crystal	system	method	remark	result
α-In₂Se₃-type Al₂Te₃ bilayer with the fourfold sides facing outward, sliding AbBcA BaCcB → AbBcA CbAaC	site order: bottom to top, uppercase = anion	r²SCAN+rVV10	not checked against measurements	lattice constant a (taken from the isolated layer and kept fixed) 4.085 angstrom; magnitude of the electrostatic potential step across a lone α-In₂Se₃-type Al₂Te₃ layer on this lattice 1.431 V; Δ(V_vac,top − V_vac,bottom) -83.4 mV; switchable out-of-plane polarization P_2D (half the absolute change in dipole per area) 0.369 pC/m; interlayer binding energy E_b 15.77 meV/Å²; max. interlayer shear stress 278 MPa
two-layer WSSe stack with atomic planes S, W, Se, Se, W, S from bottom to top, under interlayer sliding from AbA BcB into AbA CaC stacking	strain: -2% biaxial, stacking order: bottom → top, anions: uppercase	rev-vdW-DF2	not checked against measurements	in-plane lattice parameter a constrained to the monolayer value with the stated strain applied 3.169 angstrom; Δ(V_vac,top − V_vac,bottom) 62.5 mV; switchable out-of-plane polarization P_2D (half the absolute change in dipole per area) 0.277 pC/m; monolayer (1L) 2D stiffness C11 160.3 N/m; monolayer (1L) 2D stiffness C12 30.1 N/m
a bilayer of BiTeI (Te-Bi-I from the bottom) on BiTeI (I-Bi-Te from the bottom) sliding from AcB CbA to AcB AcB stacking	sites lettered from the bottom, anions in capitals	optB86b-vdW	not checked against measurements	lattice constant a (taken from the isolated layer and kept fixed) 4.341 angstrom